DFT results

Task: estimate the PBE result for W.
Answer: near-Fermi-level density of states (DOS, window half-width ≈ 0.2 eV) 0.448 states/eV per atom, mean magnitude of the group velocity on the Fermi surface 8.018 10⁵ m/s, isotropic shear modulus μ (Hill approximation) 148.5 GPa, aggregate Young's modulus Y (VRH) 383.3 GPa, elastic stiffness constant C11 513.0 GPa and elastic stiffness constant C12 200.6 GPa
When it is measured, the shear modulus is 150 GPa (approximate), the Young's modulus is 415 GPa (293 K), the C11 is 522.39 GPa (cubic, single crystal, 297 K) and the C12 is 204.4 GPa (bcc, 298 K).

Q: What does PET-OMat-S (machine-learned potential) give for NaAgCl2 (P-3m1)?
A: The V/N is 22.5 Å3/atom.

Task: estimate the PBE result for rhombohedral Cd7S6Se (R3m).
Answer: formation energy -0.63 eV/atom

Q: What does PBE give for GaAlAsSb (Pmm2) (+2% uniaxial strain along [100])?
A: The strain energy per atom is 2.807 meV/atom and the σ_uniaxial (tensile > 0) is 1.710 GPa.